Task: estimate the rVV10 result for a two-dimensional crystal of monoclinic Al2Se5 (aluminum selenide) [C2/m] (1-layer).
Answer: orientationally averaged effective hole mass (harmonic average) 1.893 m_e

Task: estimate the r2SCAN+SOC result for the (100) surface of tetragonal ZrAgAl intermetallic [I4mm] (10.6 Å thick film).
Answer: work function 3.79 eV

Task: estimate the MEAM (force field) result for the (0001) surface of TiCo3 [P63/mmc] (6.2 Å film).
Answer: E_surf 2.46 J m⁻²

Task: estimate the r2SCAN result for Pt_Al in NiAs-type aluminum monophosphide [P63/mmc] (1 in every 18 substituted).
Answer: near-Fermi-level density of states (DOS, window half-width ≈ 0.4 eV) 0.113 states/eV per atom

Task: estimate the r2SCAN result for the (001) surface of tetragonal CsF2 (cesium fluoride) [I4/mmm] (10.7 Å thick film).
Answer: near-Fermi-level density of states (DOS, window half-width ≈ 0.2 eV) 0.897 states/eV per atom

Q: What does HSE06 give for the (11-20) surface of trigonal CsSnSbBr6 [P312] (3.7 Å thick film)?
A: The computed smallest direct gap is 2.973 eV.

Task: estimate the PBEsol result for the (10-10) surface of hexagonal RhIn2 intermetallic [P-62m] (19.2 Å thick film).
Answer: E_surf 1.11 J m⁻²

Q: What does HSE06 give for the (100) surface of monoclinic Pt2Ni5 intermetallic [C2/m] (4.0 Å thick film) (remark: doubtful: it includes the strain energy of another functional's geometry)?
A: The E_surf is 1.81 J m⁻².

Q: What does r2SCAN give for the (0001) surface of trigonal Ni2ZnAl2 intermetallic [P-3m1] (4.9 Å thick film)?
A: The E_surf is 1.76 J m⁻².

Q: What does optB88-vdW give for the (010) surface of orthorhombic CaIn2SnBi2 intermetallic [Pmc21] (10.7 Å thick film) (remark: doubtful: it includes the strain energy of another functional's geometry)?
A: The E_surf is 0.54 J m⁻².

Task: estimate the r2SCAN result for a neutral Li interstitial in InAl3Sb4 [I-42m] (32-atom cell).
Answer: maximum host-atom displacement 0.059 Å

Task: estimate the PET-OMat-S (machine-learned potential) result for tetragonal LaNi2GeSb [P4/nmm].
Answer: volume 18.8 A^3/atom

Q: What does LDA give for a two-dimensional crystal of monoclinic W2STe3 [Pm] (2-layer) (remark: doubtful)?
A: The work function is 4.59 eV.

Task: estimate the optB88-vdW result for orthorhombic TiMoAl2 intermetallic [Imm2].
Answer: average band velocity magnitude at EF 2.592 10⁵ m/s

Task: estimate the PBEsol result for the (010) surface of monoclinic ScBi3Se6 (scandium bismuth selenide) [P21/m] (6.0 Å thick film).
Answer: E_surf 0.55 J m⁻²

Q: What does r2SCAN+SOC give for the (11-20) surface of C40 TaSi2 [P6422] (5.6 Å film)?
A: The near-Fermi-level density of states (DOS, window half-width ≈ 0.2 eV) is 0.555 states/eV per atom.

Q: What does PBEsol give for the (10-10) surface of Hf2As [P-62m] (6.2 Å film)?
A: The near-Fermi-level density of states (DOS, window half-width ≈ 0.2 eV) is 0.880 states/eV per atom.

Q: What does MS-PBEl give for Ge_Bi in tetragonal Au5CuBi intermetallic [P4/mmm] (1 in every 4 substituted) (remark: doubtful: it includes the strain energy of another functional's geometry)?
A: The substitution energy is 0.49 eV.

Q: What does HSE06 give for N_C in hexagonal LaCo3CuC (lanthanum cobalt copper carbide) [P6/mmm] (1 in every 6 substituted)?
A: The substitution energy is 0.14 eV.

Task: estimate the r2SCAN+rVV10 result for Ga_Cr (q = 0) (6-fold site) in hexagonal Cr3GaC2 (chromium gallium carbide) [P63/mmc] (48-atom host supercell).
Answer: near-Fermi-level density of states (DOS, window half-width ≈ 0.4 eV) 0.458 states/eV per atom, spin polarisation in the vicinity of the Fermi level 48.57 %, net spin magnetic moment per cell 40.41 Bohr magnetons and maximum site-projected spin moment 1.998 Bohr magnetons

Q: What does vdW-DF2 give for the (110) surface of monoclinic MgAg8Sn2 intermetallic [C2/m] (3.9 Å thick film) (remark: doubtful: it includes the strain energy of another functional's geometry)?
A: The E_surf is 0.58 J m⁻².

Q: What does PBEsol give for the (11-20) surface of TiMoC [R3m] (7.5 Å film) (remark: doubtful: the cells may differ in a second way, such as a distortion that only some of them made, so their differences needn't come from the stated change)?
A: The near-Fermi-level density of states (DOS, window half-width ≈ 0.2 eV) is 0.854 states/eV per atom.

Task: estimate the HSE06 result for Sn_Pt (q = 0) in tetragonal PtPdSn4 intermetallic [P4/mmm] (24-atom host supercell).
Answer: near-Fermi-level density of states (DOS, window half-width ≈ 0.4 eV) 0.349 states/eV per atom

Q: What does PBEsol give for the (001) surface of HfMn4P2 [P42/mnm] (9.0 Å film)?
A: The work function is 4.51 eV.

Q: What does r2SCAN+D3(BJ)-ATM give for Ge_In (site 2 of 4) in rhombohedral HgIn4P4S [R3m] (1 in every 16 substituted)?
A: The substitution energy is 1.44 eV.

Task: estimate the HSE06 result for Vac_Mg (q = 0) (4-fold site) in orthorhombic Mg5Zn2In intermetallic [Fmmm] (32-atom host supercell).
Answer: near-Fermi-level density of states (DOS, window half-width ≈ 0.4 eV) 0.329 states/eV per atom

Q: What does LDA give for a sheet of ScSe2 [P-1] (1 layer)?
A: The CBM effective mass is 0.82 m_e.

Q: What does PBEsol give for a two-dimensional crystal of ZrS2Br2?
A: The EA is 4.59 eV.

Task: estimate the r2SCAN result for Vac_Ga (q = 0) (6-fold site) in orthorhombic In3Ga3S8 (indium gallium sulfide) [Imm2] (28-atom host supercell).
Answer: near-Fermi-level density of states (DOS, window half-width ≈ 0.4 eV) 0.096 states/eV per atom

Task: estimate the PBEsol result for Sc substituting for Cr in Ba2CrNbO6 [Fm-3m] (1 in 4) (remark: not the ground state).
Answer: net spin magnetic moment per cell 9 Bohr magnetons and maximum site-projected spin moment 2.399 Bohr magnetons

Task: estimate the HSE12 result for the (110) surface of tetragonal HfAuIn intermetallic [I4/mmm] (7.2 Å thick film).
Answer: work function 4.32 eV

Q: What does HSE06 give for Pb4CdTeS4 [Immm]?
A: The ρ is 7.437 g cm⁻³, the mean NN distance is 2.939 Å, the cell parameter a is 4.246 Å, the unit cell dimension b is 5.957 Å, the length of lattice vector c is 21.14 Å and the average bond length from Te to its 6 closest atoms is 3.086 Å.